According to PBE0-D3(BJ), the gas-phase reaction Sn(iPr)(NMe2)3 + NH3 → Sn(NH2)(NMe2)3 + C3H8 (remark: not checked against measurements; the barrier from the reactants' complex may be much higher) has an enthalpy of activation at 298 K (one step, relative to separated reactants) of 155.7 kJ/mol and an entropy of the transition state relative to the separated reactants at 298 K and 1 bar, single step of -158 J/(mol K).
According to PBE0-D3(BJ), the gas-phase reaction Ti(C5Me5)(OMe)3 + H2O → Ti(OH)(OMe)3 + C5Me5H (remark: not checked against measurements; the barrier from the reactants' complex may be much higher) has an enthalpy of activation at 298 K (one step, relative to separated reactants) of 104.1 kJ/mol and an entropy of the transition state relative to the separated reactants at 298 K and 1 bar, single step of -155 J/(mol K).